Calculated properties

hybrid DFT (HSE06) run on 4H-SiC, complex of aluminum replacing silicon and interstitial hydrogen, 4H polytype, charge -1, spin 1/2, on the quasi-cubic site of Si, about Cs symmetry, nucleus: Si with 4 C at 1.89 to 1.91 Å and 1 H at 2.02 Å, 2.02 Å from the atom with the most spin (remark: this charge is never the stable one) finished: atomic spin population (Voronoi partitioning) = 0.015 electrons, spin-up minus spin-down s occupation in the atom's PAW sphere = 0.003 electrons, p-orbital spin population in the atom's PAW sphere = -0.004 electrons, d-projected spin magnetization within the atom's PAW sphere = 0.011 electrons
r²SCAN on HSE06 geometries run on diamond cubic Si (Fd-3m), Zn on Si's site next to Zn on Si's site, charge +1, spin 1/2, about C2h symmetry, nucleus: Si with 3 Si at 2.34 to 2.36 Å and 1 Zn at 2.37 Å, with the most spin, mean of 2 alike (remark: probably depends on the cell's size; sensitive to the k-mesh) finished: atomic spin population (Voronoi partitioning) = 0.087 electrons
hybrid DFT (HSE06) run on alpha-quartz SiO₂, interstitial nitrogen, charge -2, spin 1/2, about C1 symmetry, nucleus: Si with 4 O at 1.68 to 1.74 Å and 1 N at 1.76 Å, 1.76 Å from the atom with the most spin (remark: this charge is never the stable one) finished: atomic spin population (Voronoi partitioning) = -0.003 electrons, spin-up minus spin-down s occupation in the atom's PAW sphere = -0.004 electrons, p-orbital spin population in the atom's PAW sphere = -0.001 electrons, d-projected spin magnetization within the atom's PAW sphere = 0.004 electrons
r²SCAN on HSE06 geometries run on monoclinic HfO2 (P21/c), Y on Hf's site, charge 0, spin 1/2, about C1 symmetry, nucleus: Hf with 7 O at 2.05 to 2.25 Å, 3.52 Å from the atom with the most spin (remark: a lower, rearranged state exists) finished: atomic spin population (Voronoi partitioning) = -0.003 electrons